As measured, ZrB2 (P6/mmm) has a density of 6.1 g/cm³ (theoretical density) and a cohesive energy of 484.15 kcal/mol (derived from the formation enthalpy). Within r²SCAN, AlB2-type ZrB2 is found to have a D_calc of 6.07 g/cm3, a ΔE vs. competing phases of -279 meV/atom, a crystal binding energy relative to isolated atoms of 7.07 eV per atom and a Fermi-level density of states of 0.09 per eV per atom.